DFT (PBEsol) run on bare Ru(0001) surface, band of the C-C stretch of CH bonded to two C and Ru (mixed with the bend of CH bonded to two C and Ru; the 3rd highest in wavenumber of 3 such; one mode per cell) at the reacting site before the step C5H5* → C5H4* + H* (earlier: Cp is adsorbed alone), slab model with a cell area of 1.0 nm² finished: average bond length for the stretching mode = 1.470 Å
r²SCAN+rVV10 run on AlN(10-10) surface with each top-layer Al capped by one NH2 and each top-layer N by one H, band of the C-C stretch of CH3 bonded to C (mixed with the N-C stretch of CH2 bonded to C and N; rock of CH3 bonded to C; the lower in wavenumber of 2 such; 3 modes per cell) at the reacting site after the step N-H* + Hf(NEtMe)4 → N-Hf(NEtMe)3* + HNEtMe, slab model with a cell area of 0.9 nm² (remark: the product may have lower forms) finished: average bond length for the stretching mode = 1.527 Å
DFT (PBEsol) run on hydroxylated α-Al2O3(0001), with 15.3 bridging OH per nm², band of the Al-O stretch of OH bonded to two Al and Hf (the higher in wavenumber of 2 such; one mode per cell) at the reacting site after the step O-H* + O-HfCl3* → (O)2HfCl2* + HCl (earlier: HfCl4 binds at O-H and loses Cl as HCl), 1.4 nm² cell (remark: the product may have lower forms) finished: average bond length for the stretching mode = 1.822 Å
DFT (PBEsol) run on amorphous InGaZnO4 with 6.9 OH per nm², band of the O-H stretch of OH bonded to Ga (one mode per cell) at the reacting site after the step O-H* + AlMe3 → O-AlMe2* + CH4, 1.2 nm² cell (remark: one small patch, and a learned potential made the glass; the product may have lower forms) finished: average bond length for the stretching mode = 0.973 Å
DFT (PBEsol) run on SiO2(101) (α-cristobalite, 4.9 single silanols/nm²), band of the O-H stretch of OH bonded to Si (one mode per cell) at the reacting site after the step O-SiMe3* + AlCl3 → O-AlCl2* + SiMe3Cl (earlier: SiMe3(NMe2) binds at O-H and loses NMe2 as HNMe2), slab model with a cell area of 1.6 nm² (remark: the product may have lower forms) finished: average bond length for the stretching mode = 0.975 Å
DFT (PBEsol) run on H-covered Si(001)-2×1, band of the Si-H stretch of SiH bonded to three Si (one mode per cell) at the reacting site before the step H* + H* → H2(g) (at neighbouring atoms of two dimers in one row (Si-H and Sn-H)), 2.4 nm² cell finished: average bond length for the stretching mode = 1.506 Å
DFT (PBEsol) run on β-Si3N4(0001) with 6.0 NH2 and 6.0 NH per nm², band of the N-H stretch of weakly hydrogen-bonded NH bonded to two Si (one mode per cell) at the reacting site after the step N-H* + Hf(OMe)4 → N-Hf(OMe)3* + MeOH, 1.5 nm² cell (remark: the product may have lower forms) finished: average bond length for the stretching mode = 1.028 Å
DFT (PBEsol) run on bare Rh(111), band of the Al-Cl stretch of Cl bonded to Al (one mode per cell) at the reacting site after the step AlCl3 → AlCl2* + Cl*, 1.0 nm² cell (remark: the product may have lower forms) finished: average bond length for the stretching mode = 2.102 Å